{"formula": "CH adsorbed on the (100) face of CoSi terminated by both cobalt and silicon and already bearing 16.2 silicon adatoms per square nanometer", "case": "periodic surface cell of 1.17 square nanometres", "xc": "rev-vdW-DF2", "remark": "this method missed its lab check on clean surfaces; the surface itself rearranges; the layer rearranges into a lower form than its reference; the layer is metastable", "formation energy w.r.t. CH4(g) + H2(g) [eV]": 0.03, "E_ads − E_ads(clean surface), positive if weaker [eV]": -1.23}